DFT results

Compound & Space group & Case & Functional & Remark & Result \\
\hline
IrCoNiAl3 & P3m1 & - & DFT-LDA & - & average DOS within approximately ±0.4 eV of the Fermi level 0.568 states/eV per atom; maximum local spin moment 0.000 μB \\
Ag₄As₂Ba & P4₂/mnm & - & MGGAC & - & average DOS within approximately ±0.4 eV of the Fermi level 0.172 states/eV per atom \\
ordered Ta₀.₇₅Nb₀.₂₅ & P4/mmm & neutral missing Ta atom (next to 8 Ta), supercell of 32 atoms & mBEEF & - & average DOS within approximately ±0.4 eV of the Fermi level 1.254 states/eV per atom \\
AlRh₅ & Cmmm & Zn incorporated on the Al sublattice, 1 out of 6 & DFT (PBEsol) & - & average DOS within approximately ±0.4 eV of the Fermi level 1.151 states/eV per atom \\
Au₄La₂Ni₃ & Fmmm & - & hybrid DFT (HSE06) & - & average DOS within approximately ±0.4 eV of the Fermi level 0.376 states/eV per atom \\
Zr5S8 & R-3m & - & DFT-LDA & doubtful & average DOS within approximately ±0.4 eV of the Fermi level 0.424 states/eV per atom \\
AgAu₄Sn₃Sr₂ & P-4m2 & neutral Au-on-Sn antisite defect (4-fold site), supercell of 30 atoms & DFT (r2SCAN) & - & average DOS within approximately ±0.4 eV of the Fermi level 0.373 states/eV per atom \\
Zr4RuAlC2 & P-6m2 & - & DFT (r2SCAN) & - & average DOS within approximately ±0.4 eV of the Fermi level 0.520 states/eV per atom \\
Heusler LiNi2Ge & Fm-3m & - & MS-B86bl & - & average DOS within approximately ±0.4 eV of the Fermi level 0.594 states/eV per atom \\
eta-Cu₃OTi₃ & - & Fe incorporated on the Cu sublattice (6-fold site), 1 out of 12 & DFT (PBEsol) & - & average DOS within approximately ±0.4 eV of the Fermi level 0.906 states/eV per atom; spin polarization ratio near the Fermi energy -4.55 %; total spin moment ms of the cell 0.290 μB; maximum local spin moment 1.841 μB \\
W4Ge3Si5 & Amm2 & Al substituting for Si (next to 3 Ge, 2 Si and 5 W), 5% Al & MS-B86bl & - & average DOS within approximately ±0.4 eV of the Fermi level 0.200 states/eV per atom \\
HfMo₂Si₈W & Cmmm & neutral missing Mo atom, supercell of 24 atoms & SOGGA & - & average DOS within approximately ±0.4 eV of the Fermi level 0.312 states/eV per atom \\
Co₂Nb₂Rh & P4/mbm & Ni incorporated on the Rh sublattice, 1 out of 6 & SG4 & - & average DOS within approximately ±0.4 eV of the Fermi level 0.871 states/eV per atom \\
La2Rh3AlSi4 & P-4m2 & - & LAK & - & average DOS within approximately ±0.4 eV of the Fermi level 0.522 states/eV per atom \\
CoPt9Ni2 & P4/mmm & neutral Pt-on-Ni antisite, 48-atom cell & DFT (PBEsol) & - & average DOS within approximately ±0.4 eV of the Fermi level 1.375 states/eV per atom; spin polarization ratio near the Fermi energy -29.49 %; total spin moment ms of the cell 19.13 μB; maximum local spin moment 2.023 μB \\
W2Ag2CuAl3 & P4mm & V substituting for W (next to 4 Ag, 4 Al and 4 Cu), 1 in 8 & DFT (r2SCAN) & - & average DOS within approximately ±0.4 eV of the Fermi level 0.533 states/eV per atom; spin polarization ratio near the Fermi energy 0.12 %; total spin moment ms of the cell 2.382 μB; maximum local spin moment 2.440 μB \\